Calculated properties

formula  space group  system  method  remark  substitution energy [eV]
Mg₂Si  Pnma, No. 62  Sb_Si center, substituted fraction x = 1/16  DFT (r2SCAN)  -  -0.8
Pt₇Rh₂  P3̄1m, No. 162  Co_Pt center (next to 6 Pt and 6 Rh), substituted fraction x = 1/21  PET-OMat-S (machine-learned potential)  -  -0.1
Au₂Ti  I4/mmm, No. 139  Ge_Ti center, substituted fraction x = 1/9  DFT (r2SCAN)  -  2.1
NiZr₄Ge  I422, No. 97  Sb_Ge center, substituted fraction x = 1/4  AM05  doubtful: it includes the strain energy of another functional's geometry  0.4
Ba₂As  I4/mmm, No. 139  P_As center, substituted fraction x = 1/10  DFT (PBEsol)  -  0.2
Cu3Au-type Pt₃Ti  -  Co_Pt center, substituted fraction x = 1/24  DFT (r2SCAN)  -  0.8
Mo₃TiC₂N₂  P3m1, No. 156  Si_C center (next to 3 Mo and 3 Ti), substituted fraction x = 1/8  DFT (r2SCAN)  -  2.6
CuBi  -  Ge substituting for Bi (11-fold site) in a sheet, 1 in 16  vdW-DF3-opt1  doubtful: it includes the strain energy of another functional's geometry  0.3
AlCuY  P31m, No. 157  In_Al center, substituted fraction x = 1/9  MACE-MPA-0 (machine-learned potential)  -  0.2
Y₈Sb₃Te₄S  R3̄m, No. 166  Mn_Sb center, substituted fraction x = 1/6  DFT (PBEsol)  doubtful  4.0
ordered Sb₂Se₀.₅Te₂.₅  R3m, No. 160  As_Se center, substituted fraction x = 1/4  rev-vdW-DF2  -  0.7
Al₂Fe₅Si  Fmmm, No. 69  Ga_Al center, substituted fraction x = 1/8  PET-OMat-S (machine-learned potential)  -  0.6
SnCrO₂  R3̄m, No. 166  F_O center, substituted fraction x = 1/14  DFT (r2SCAN)  -  0.0
Au₂YMg  Fm3̄m, No. 225  In_Au center, substituted fraction x = 1/16  DFT (PBEsol)  -  0.7
AlPd₃Pt₄  C2/m, No. 12  Ga_Al center, substituted fraction x = 1/4  hybrid DFT (HSE06)  -  1.0
AuCaSr₂  Cmcm, No. 63  Y_Ca center, substituted fraction x = 1/6  WC  doubtful: it includes the strain energy of another functional's geometry  0.5
GaMn₂Ta  P4/mmm, No. 123  vanadium-for-tantalum substitution, substituted fraction x = 1/8  MACE-MPA-0 (machine-learned potential)  doubtful: it relaxed to a cell whose proportions differ from the given one's by over 8%  0.2
tetragonal YC₂  -  Br_C center, substituted fraction x = 1/16  DFT (PBEsol)  -  2.3
TaHfN₂  P3̄m1, No. 164  Zr_Hf center, substituted fraction x = 1/9  r²SCAN+SOC  doubtful: it includes the strain energy of another functional's geometry  -0.2
GeSi4  I41/a  Sb substituting for Ge, 1 in 8  hybrid DFT (HSE06)  doubtful: it includes the strain energy of another functional's geometry  1.2
PtK₄P₂  R3̄m, No. 166  Ba_K center (6-fold site), substituted fraction x = 1/16  DFT (PBEsol)  -  -1.3
In₇MgSr₂  P4̄m2, No. 115  Zn_In center (site 2 of 5), substituted fraction x = 1/28  hybrid DFT (HSE06)  -  0.0
Fr2LuAgBr6  I4/mmm  S substituting for Br, 1 in 18  SCAN+rVV10  doubtful: it includes the strain energy of another functional's geometry  2.6
Pt₉FeZr₂  P4/mmm, No. 123  W_Zr center, substituted fraction x = 1/4  TM  not the ground state; doubtful: it includes the strain energy of another functional's geometry  3.5
Sn5S6Se4  Cm  P substituting for Se (site 3 of 4), 1 in 8  DFT (LDA)  doubtful: it includes the strain energy of another functional's geometry  1.6
ordered Ga₀.₅Al₀.₅Te₀.₃₇₅Se₀.₆₂₅  P3m1, No. 156  Sb_Te center (site 1 of 3), substituted fraction x = 1/9  PBEsol+D3  doubtful: it includes the strain energy of another functional's geometry  1.2
Mo₃TiSe₆Te₂  Imm2, No. 44  As_Se center (next to 3 Mo), substituted fraction x = 1/12  HSE06+D3(BJ)  -  1.6
RbAuTe  #194  potassium at the rubidium position, 1 out of 8  DFT (r2SCAN)  -  0.0
TaTe₄  C2/c, No. 15  Ga_Ta center, substituted fraction x = 1/6  DFT (PBEsol)  -  1.9
Cu₅Se₂O  P2₁/m, No. 11  S_Se center, substituted fraction x = 1/8  DFT (LDA)  doubtful: it includes the strain energy of another functional's geometry  -0.7
ZnCu₂O₄  R3m, No. 160  Al_Zn center (6-fold site), substituted fraction x = 1/4  DFT (LDA)  doubtful: it includes the strain energy of another functional's geometry  -5.3
Sn₃Ag₇Au₂  Amm2, No. 38  Li_Au center, substituted fraction x = 1/6  DFT (r2SCAN)  doubtful: it includes the strain energy of another functional's geometry  -0.7